Calculated properties

Task: estimate the r²SCAN+rVV10 result for the reaction tBuCOOH → O2CtBu* + H* (by O-H scission, opening one of the surface's Si-O bonds; tBuCOOH = pivalic acid) on methylated a-SiO2 slab modeling SiOCH, bearing 2.8 Si-CH3 groups and 1.4 OH groups per nm² (lateral cell area: 1.45 nm²) (remark: one patch of a glass that a learned potential made; the slab may have a lower form).
Answer: Bader net atomic charge of the reacting Si at the saddle point 3.23 e and Bader net atomic charge of the reacting H at the saddle point 0.67 e

Task: estimate the r²SCAN+rVV10 result for the reaction C5HF6O2* + H2 → Hhfac + H* at a full inhibitor layer of hexafluoroacetylacetone (enol) (bound by Hhfac + NH2* → C5HO2F6* + NH3; 1.7 per nm²) on a-Si3N4 surface bearing 4.3 NH2 groups and 4.3 NH groups per nm² (lateral cell area: 1.16 nm²) (remark: one patch of a glass that a learned potential made; the slab has a lower form).
Answer: Bader net atomic charge of the reacting Si at the saddle point 3.15 e